Compound  Space group  System  Theory  Remark  Result
AsBa$_2$P$_3$Sb$_2$Sr  Cm  -  r²SCAN  -  electronic density of states near the Fermi level (within about 0.2 eV) 0.134 states/eV per atom
C$_7$Mo$_2$Si$_2$Ti$_3$  R3m  -2.25% biaxial strain parallel to (0001)  SevenNet-0 (machine-learned potential)  -  average volume per atom 12 A^3/atom
Nb3Cu2AuZn6  Cmmm  -  r²SCAN+SOC  -  electronic density of states near the Fermi level (within about 0.4 eV) 0.375 states/eV per atom; formation energy referenced to the P4/mmm phases of NbCuZn$_2$ and NbAuZn$_2$ -2.186 meV/atom
Sc3ZnAl2  P4/mmm  +1.5% biaxial strain in the (110) plane  MACE-MPA-0 (machine-learned potential)  -  E$_{strain}$ 4.615 meV/atom; ⟨σ$_∥$⟩ (tension positive) 2.471 GPa
ordered In$_{0.75}$Al$_{0.25}$P$_{0.75}$Sb$_{0.25}$  Pmm2  +1% biaxial strain parallel to (100)  r²SCAN50  -  theoretical band-gap energy 3.3 eV
ordered KNaS$_{0.5}$Te$_{0.5}$  P4mm  -  PET-OMat-S (machine-learned potential)  without LO-TO splitting  highest-frequency Γ mode without LO–TO splitting 204 1/cm
Br$_4$Cs$_2$InK  P2/m  -  LDA  -  theoretical band-gap energy 2.8 eV
ClLuMoO$_4$  P$\bar{1}$  -  optPBE-vdW  -  average volume per atom 17 A^3/atom
Cl$_4$PbSr  P4/mmm  -  optB88-vdW  -  theoretical E$_g$ (direct) 3.843 eV
ordered Ta$_{0.75}$Nb$_{0.25}$  Fm$\bar{3}$m  -  AM05+SOC  -  average volume per atom 18 A^3/atom
Al$_6$AsGaP$_6$  R3m  -  GGA-PBEsol  -  lowest zone-center optical phonon frequency (negative if imaginary) 46.19 1/cm
Cu$_2$Ta$_3$  I4/mmm  -  HSE06  -  K$_0$ 188 GPa